compound  symmetry  system  method  result
ordered Sr₀.₅Ca₀.₅YSc₂Si₂S₂  P2₁/m, No. 11  -  r²SCAN  mean atomic volume 20.5 A^3/atom
Fe₂CoRu  Fm3̄m, No. 225  (110) surface plane, slab: large  the study of adsorption in BEEF-vdW (on RPBE's structures)  σ_BEEF-vdW(ΔE_ads(N)) 0.34 eV; σ_BEEF-vdW(ΔE_ads(O)) 0.25 eV; Bayesian error estimate (BEEF-vdW) for the difference in nitrogen and oxygen adsorption energies 0.23 eV